Co/InSe monolayer with one upper-face Se monovacancy (one Co atom, no substrate) by RPBE on r²SCAN+rVV10 geometries (remark: the same calculation in r2SCAN+rVV10 missed its lab check) => adsorption energy at the most stable site, relative to the isolated atom (positive = bound) 3.70 eV, energy of the transition state for crossing the sheet, with the free atom as zero -1.70 eV
Cu (space group Fm-3m), Cl-F pair (Cl on Cu's site and F on Cu's site), 108-site supercell, 4.86 Å apart, on lattice sites 4.37 Å apart, sharing no host neighbours by RPBE on rescaled r²SCAN geometries (remark: the same calculation in r2SCAN missed its lab check on indium's pairs in Cu and Ag) => binding energy (positive for attraction) -0.018 eV
lone iron atom on a free-standing one-layer 1H-WS2 membrane with one missing S atom in the top face by HSE06+rVV10 on r²SCAN+rVV10 geometries (remark: the same calculation in r2SCAN+rVV10 missed its lab check) => adsorption energy at the most stable site, relative to the isolated atom (positive = bound) 3.09 eV, energy of the transition state for crossing the sheet, with the free atom as zero 1.77 eV, ΔE at the most stable site, relative to an adatom on the defect-free sheet -2.47 eV, transition-state energy for passing through the sheet, relative to an adatom on the pristine sheet 2.40 eV
lone vanadium adatom on suspended monolayer 1H-MoS2 with one Mo vacancy and its entire first S coordination shell of six atoms also vacant by rev-vdW-DF2 on r²SCAN+rVV10 geometries (remark: the same calculation in r2SCAN+rVV10 missed its lab check; the empty opening is metastable; a lower state that displaces an atom of the sheet isn't counted) => adsorption energy at the most stable site, relative to the isolated atom (positive = bound) 6.46 eV, ΔE at the most stable site, relative to an adatom on the defect-free sheet -3.80 eV
one vanadium atom on a free-standing graphene sheet with a double-vacancy defect by HSE06+rVV10 on r²SCAN+rVV10 geometries (remark: the same calculation in r2SCAN+rVV10 missed its lab check) => adsorption energy at the most stable site, relative to the isolated atom (positive = bound) 6.30 eV, energy of the transition state for crossing the sheet, with the free atom as zero -5.59 eV, ΔE at the most stable site, relative to an adatom on the defect-free sheet -5.54 eV, transition-state energy for passing through the sheet, relative to an adatom on the pristine sheet -4.83 eV
Rh adatom on free-standing 1H-phase MoS2 monolayer under 2% biaxial tension with a top-face and a bottom-face S vacancy placed as close as possible by HSE06+rVV10 on r²SCAN+rVV10 geometries (remark: the same calculation in r2SCAN+rVV10 missed its lab check) => adsorption energy at the most stable site, relative to the isolated atom (positive = bound) 4.61 eV, energy of the transition state for crossing the sheet, with the free atom as zero -3.30 eV, ΔE at the most stable site, relative to an adatom on the defect-free sheet -1.86 eV, transition-state energy for passing through the sheet, relative to an adatom on the pristine sheet -0.55 eV
one Cd adatom on free-standing monolayer h-BN with a four-atom hole (one N and its three neighbours) whose 6 rim atoms each carry one H by rev-vdW-DF2 on r²SCAN+rVV10 geometries (remark: the same calculation in r2SCAN+rVV10 missed its lab check) => adsorption energy at the most stable site, relative to the isolated atom (positive = bound) 0.17 eV, energy of the transition state for crossing the sheet, with the free atom as zero 2.07 eV, ΔE at the most stable site, relative to an adatom on the defect-free sheet -0.04 eV, transition-state energy for passing through the sheet, relative to an adatom on the pristine sheet 2.20 eV
Mo single atom + 21.8° 5/7 tilt GB (N-N bonds) in free-standing h-BN monolayer by RPBE on r²SCAN+rVV10 geometries (remark: the same calculation in r2SCAN+rVV10 missed its lab check) => adsorption energy at the most stable site, relative to the isolated atom (positive = bound) 1.71 eV, ΔE at the most stable site, relative to an adatom on the defect-free sheet -1.84 eV